First-principles data

Formula & Space group & Theory & Result \\
\hline
PdAu$_{6}$In$_{2}$ & C2/m & r2SCAN meta-GGA & product of resistivity and electron mean free path along the least favourable axis 14.1 ×10⁻¹⁶ Ω m² \\
La4CoZn3 & P4/mmm & r2SCAN meta-GGA & product of resistivity and electron mean free path along the least favourable axis 30.2 ×10⁻¹⁶ Ω m²; spin polarization of the current 10 % \\
Fe$_{3}$Nb(PO$_{4}$)$_{6}$ & R3 & r²SCAN+U & product of resistivity and electron mean free path along the least favourable axis 353 ×10⁻¹⁶ Ω m²; spin polarization of the current -100 % \\
InSn2Sb3 & I4/mmm & r²SCAN+rVV10 & product of resistivity and electron mean free path along the least favourable axis 12.0 ×10⁻¹⁶ Ω m² \\
Ni$_{12}$IrPt$_{3}$ & P4/mmm & r2SCAN meta-GGA & product of resistivity and electron mean free path along the least favourable axis 8.46 ×10⁻¹⁶ Ω m²; spin polarization of the current 44 % \\
Mg5Ni6Al & Immm & r2SCAN meta-GGA & product of resistivity and electron mean free path along the least favourable axis 13.6 ×10⁻¹⁶ Ω m²; spin polarization of the current 50 % \\
MgCoRu$_{2}$C & P4/mmm & r2SCAN meta-GGA & product of resistivity and electron mean free path along the least favourable axis 19.4 ×10⁻¹⁶ Ω m² \\
La$_{2}$Fe$_{4}$Co$_{13}$ & R3m & r2SCAN meta-GGA & product of resistivity and electron mean free path along the least favourable axis 21.7 ×10⁻¹⁶ Ω m²; spin polarization of the current 80 % \\
Sr$_{3}$Zn$_{2}$Ga$_{2}$ & C2/m & r2SCAN meta-GGA & product of resistivity and electron mean free path along the least favourable axis 50.6 ×10⁻¹⁶ Ω m² \\
Sr$_{3}$Pd$_{4}$Sb$_{4}$ & Immm & r²SCAN+rVV10 & product of resistivity and electron mean free path along the least favourable axis 45.7 ×10⁻¹⁶ Ω m² \\
SrAu$_{2}$In$_{2}$ & I4/mmm & r2SCAN meta-GGA & product of resistivity and electron mean free path along the least favourable axis 17.1 ×10⁻¹⁶ Ω m² \\
CaNiCuAs$_{2}$ & I$\bar{4}$m2 & r2SCAN meta-GGA & product of resistivity and electron mean free path along the least favourable axis 18.3 ×10⁻¹⁶ Ω m² \\
YRhBi2 & P4/nmm & r²SCAN+rVV10 & product of resistivity and electron mean free path along the least favourable axis 27.5 ×10⁻¹⁶ Ω m²; spin polarization of the current 9 % \\
Ca$_{2}$Ag$_{4}$GaAl$_{3}$ & P$\bar{4}$m2 & r2SCAN meta-GGA & product of resistivity and electron mean free path along the least favourable axis 21.9 ×10⁻¹⁶ Ω m² \\
BaCa$_{2}$Ga$_{2}$Al$_{3}$ & P6$_{3}$/mmc & r2SCAN meta-GGA & product of resistivity and electron mean free path along the least favourable axis 41.4 ×10⁻¹⁶ Ω m² \\
YCoGe$_{2}$ & Immm & r2SCAN meta-GGA & product of resistivity and electron mean free path along the least favourable axis 72.7 ×10⁻¹⁶ Ω m² \\
NdRhGe & Pnma & r2SCAN meta-GGA & product of resistivity and electron mean free path along the least favourable axis 26.3 ×10⁻¹⁶ Ω m² \\
Ca$_{3}$Au$_{4}$Bi & R$\bar{3}$m & r2SCAN meta-GGA & product of resistivity and electron mean free path along the least favourable axis 27.3 ×10⁻¹⁶ Ω m² \\
LaRh2AsP & P4/nmm & r2SCAN meta-GGA & product of resistivity and electron mean free path along the least favourable axis 38.7 ×10⁻¹⁶ Ω m² \\
Ca$_{2}$Mg$_{3}$Au$_{2}$In & Cm & r2SCAN meta-GGA & product of resistivity and electron mean free path along the least favourable axis 25.1 ×10⁻¹⁶ Ω m² \\
La$_{6}$Ga$_{2}$Si & Immm & r2SCAN meta-GGA & product of resistivity and electron mean free path along the least favourable axis 51.7 ×10⁻¹⁶ Ω m² \\
NbV$_{5}$Ru$_{4}$ & P4/mmm & r2SCAN meta-GGA & product of resistivity and electron mean free path along the least favourable axis 55.5 ×10⁻¹⁶ Ω m² \\
NiPdGe & P$\bar{6}$2m & r2SCAN meta-GGA & product of resistivity and electron mean free path along the least favourable axis 19.4 ×10⁻¹⁶ Ω m² \\
RbCaMn2Br8 & P-3 & r²SCAN+U+rVV10 & product of resistivity and electron mean free path along the least favourable axis 93.7 ×10⁻¹⁶ Ω m²; spin polarization of the current 100 % \\
MgPt$_{6}$Ge & P4/mmm & r2SCAN meta-GGA & product of resistivity and electron mean free path along the least favourable axis 11.5 ×10⁻¹⁶ Ω m² \\
Pr$_{12}$Re$_{5}$C$_{15}$ & P$\bar{6}$2m & r2SCAN meta-GGA & product of resistivity and electron mean free path along the least favourable axis 113 ×10⁻¹⁶ Ω m² \\
TiNb2Ge2 & P4/mbm & r2SCAN meta-GGA & product of resistivity and electron mean free path along the least favourable axis 40.4 ×10⁻¹⁶ Ω m² \\
Y8PTe3Se3 & R-3m & r²SCAN+rVV10 & product of resistivity and electron mean free path along the least favourable axis 80.6 ×10⁻¹⁶ Ω m² \\
LaCo$_{6}$Ge$_{6}$ & P6/mmm & r2SCAN meta-GGA & product of resistivity and electron mean free path along the least favourable axis 54.4 ×10⁻¹⁶ Ω m² \\
Ba3Ni2Al2 & Pbcm & r2SCAN meta-GGA & product of resistivity and electron mean free path along the least favourable axis 49.5 ×10⁻¹⁶ Ω m² \\
V$_{4}$CrNi & P4/mmm & r2SCAN meta-GGA & product of resistivity and electron mean free path along the least favourable axis 13.7 ×10⁻¹⁶ Ω m² \\
Sr$_{8}$PtN$_{4}$ & R$\bar{3}$m & r²SCAN+rVV10 & product of resistivity and electron mean free path along the least favourable axis 294 ×10⁻¹⁶ Ω m² \\